First-principles data

[HSE12] ordered W0.1Mo0.9 (P4/mmm): theoretical VBM–CBM gap = 0.0 eV
[GGA-PBEsol] TiCo4Cu (F-43m): theoretical VBM–CBM gap = 0.0 eV
[HSE] Ta4NiPt (I422): theoretical VBM–CBM gap = 0.0 eV
[vdW-DF-C09] Hf3Co2Au3(10-10) (P-62m), 12.0 Å film: theoretical VBM–CBM gap = 0.0 eV
[HSE] AgGaSTe (Cc): theoretical VBM–CBM gap = 1.6 eV
[PBEsol+DMFT] CaCo2Sb2 (I4/mmm): theoretical VBM–CBM gap = 0.0 eV
[DSH] LuWN3 (R3c): theoretical VBM–CBM gap = 2.5 eV
[HISS] strontium orthosilicate(100) (P21/m), 10.4 Å film: theoretical VBM–CBM gap = 5.4 eV